RbK5P2(11-20) surface (space group P3m1), 11.3 Å thin film
functional: HISS
remark: doubtful: it includes the strain energy of another functional's geometry
γ_surf: 0.25 J/m²

Ca2Pt3PdZn4 (space group C222), substitutional Ag impurity at the Zn site (Ag_Zn) (site 2 of 3), 1/12 substitution
functional: DFT (PBEsol)
remark: doubtful: it relaxed to a cell whose proportions differ from the given one's by over 8%
substitutional energy: 0.84 eV

MoCo2(10-10) surface (space group P63/mmc), 12.0 Å thin film
functional: DFT (PBEsol)
magnetization M: 0.20 μB per atom

wurtzite indium nitride (space group P63mc)
functional: WC
calculated gap between the highest occupied and lowest unoccupied levels: 0.000 eV

Ca4Ir (space group Pm-3m), substitutional Fe impurity at the Ir site (Fe_Ir), 1/8 substitution
functional: vdW-DF2
DOS near EF (about ±0.4 eV): 0.712 states/eV per atom
DOS spin polarization near EF: -3.08 %
maximum local spin moment: 2.335 μB

SrCa5Ag6 (space group P2/m)
functional: HSE12s
DOS near EF (about ±0.4 eV): 0.597 states/eV per atom

InNiSb (space group F-43m)
functional: r2SCAN meta-GGA
formation energy per atom: -0.18 eV atom⁻¹

TiNbMo (space group P3m1), substitutional Mn impurity at the Mo site (Mn_Mo), 1/9 substitution
functional: vdW-DF2
DOS near EF (about ±0.4 eV): 1.145 states/eV per atom

W2RuNi(100) surface (space group I4/mmm), 3.8 Å thin film
functional: r2SCAN meta-GGA
γ_surf: 3.13 J/m²

K5AuI4(110) surface (space group I4/mmm), 13.9 Å thin film
functional: HSEsol
calculated band gap Eg: 3.66 eV

Cr4Ru8BeSn3 (space group Pm-3m)
functional: DFT (PBEsol)
remark: not the ground state
bulk modulus: 240 GPa

LiCu2TaSe2S2 (space group P2)
functional: r2SCAN meta-GGA
isotropic shear modulus μ (Hill approximation): 14.22 GPa
polycrystalline Young's modulus (Hill): 35.68 GPa
largest normal-mode wavenumber at the simulation cell's Brillouin-zone center: 424.4 cm⁻¹
ΔE_mix vs. P-42m LiCu2TaSe4 and P-42m LiCu2TaS4: -3.419 meV per atom
VRH Poisson's ratio: 0.255
speed of sound (longitudinal, polycrystalline): 3.054 km s⁻¹